Computed values

With r²SCAN, we obtain for a sulfur–tungsten divacancy (V(S)–V(W)) in 2H-tungsten disulfide (2H polytype, at the measured lattice, charge 0) an atoms-in-molecules (AIM) charge of one sulfur atom 0.1 Å from the defect's center of -0.62 e, a q_Bader(W) averaged over 2 atoms 2.2 Å from the defect center of 1.33 e, a q_Bader(S) averaged over 4 atoms 3.1 Å from the defect center of -0.61 e, a q_Bader(S) averaged over 4 atoms 3.5 Å from the defect center of -0.69 e, a q_Bader(S) averaged over 4 atoms 4.0 Å from the defect center of -0.67 e and an atoms-in-molecules (AIM) charge of one tungsten atom 4.2 Å from the defect's center of 1.48 e.
Calculations on an S atom (bonded to 2 C, and to Ni of the surface) of intact adsorbed thiophene on clean (110) surface of NiAl (coverage 1.08 per nm²) with r2SCAN on r2SCAN+rVV10 geometries yield a ground-state partial charge on S from Bader analysis of 0.00 e, a Bader atomic charge q(S) in the core-hole final state, hole charge counted of -0.12 e and a change in adsorbate Bader electron population from the ground state to the core-hole state (overestimates electron transfer) of 0.74.
With r²SCAN, we obtain for S solute atom at an Nb lattice site, coherent TB on (112), in niobium (Nb) (Im-3m) (after sliding sideways from the ideal structure) a sulfur Bader net charge at the nearest site to the fault plane of -1.33 e, a dNN(S), site closest to fault plane of 2.513 angstrom, a Bader charge on S in the bulk-like region far from the fault of -1.31 e, a dNN(S) far from the fault of 2.507 angstrom and a relaxation volume at a bulk-like site far from the fault plane of -4.1 Å^3.
Calculations on S trapped at a vacancy of Al in CuAl2 (I4/mcm) (S next to 4 Al and 2 Cu) with r²SCAN yield a QTAIM atomic charge q(S) of -1.58 e and a Bader atomic volume of sulfur of 22.6 Å^3.
With r2SCAN on r2SCAN+rVV10 geometries, we obtain for an S atom (bonded to H and C, and to 2 W of the surface) of intact adsorbed HexSH on bare W(110) (coverage 0.88 per nm²) (remark: at best metastable, as a reacted form is lower) a ground-state partial charge on S from Bader analysis of -0.28 e, a Bader atomic charge q(S) in the core-hole final state, hole charge counted of -0.41 e and a change in adsorbate Bader electron population from the ground state to the core-hole state (overestimates electron transfer) of 0.76.
With r2SCAN on r2SCAN+rVV10 geometries, we obtain for an S atom (bonded to C) of gaseous carbonyl sulfide (COS) (isolated molecule) a ground-state partial charge on S from Bader analysis of 0.51 e and a Bader atomic charge q(S) in the core-hole final state, hole charge counted of 0.50 e.
With r²SCAN, we obtain for the sulfur interstitial in titanium disilicide (TiSi2) (Fddd) (most stable site, S takes a site of Si and pushes that atom out, S next to 5 Ti and 4 Si, host Si displaced off the lattice sites) a QTAIM atomic charge q(S) of -1.12 e and a Bader atomic volume of sulfur of 18.0 Å^3.
With r2SCAN on r2SCAN+rVV10 geometries, we obtain for an S atom (bonded to H and C, and to Zr of the surface; donating an H bond to O) of intact adsorbed EtSH on OH-terminated m-ZrO2(-111) (4.5 bridging OH nm⁻²) (coverage 0.75 per nm²) (remark: at best metastable, as a reacted form is lower) a ground-state partial charge on S from Bader analysis of -0.13 e, a Bader atomic charge q(S) in the core-hole final state, hole charge counted of -0.12 e and a change in adsorbate Bader electron population from the ground state to the core-hole state (overestimates electron transfer) of 0.18.